First-principles data

LAK on r2SCAN geometries predicts that an O atom (bonded to 1 In and 2 Ga; 2.97 Å from the defect) at an O vacancy holding one H (charge -1; as H on metal; the missing O was bonded to 1 Ga and 2 Zn; nearest metals Ga at 1.8 Å, Zn at 2.1 Å, Zn at 2.6 Å, In at 2.9 Å and Ga at 3.1 Å) in amorphous InGaZnO4 of low density (5.53 g/cm³) (remark: such values missed their lab check; a learned potential made the glass; the structure isn't a minimum in HSE06; it may ionize in a larger cell; metals trap two of the electrons, and in HSE06 such forms are almost never as stable as charge +1; includes a lasting rearrangement of the glass) has a nuclear quadrupole coupling constant C_Q of ¹⁷O of 5.66 MHz.